Simulation summary

compound & space group & method & net magnetization [T] & DOS spin polarization at EF [%] \\
\hline
Zn2AgMgBa2 & #72 & r²SCAN & 0.025 & -9 \\
ZnK3F6 & #2 & r²SCAN & 0.072 & -100 \\
Co2PdPt & P4/nmm & r²SCAN & 1.04 & -56 \\
RhMgLa2O6 & #2 & r²SCAN & 0.095 & -100 \\